{"compound": "vacancy-ordered double perovskite SnCs₂Cl₆", "method": "DFT-r2SCAN", "E_form [eV atom⁻¹]": -1.78}
{"compound": "CoLi₆Cl₈ Suzuki phase", "method": "DFT-PBE", "E_form [eV atom⁻¹]": -1.58}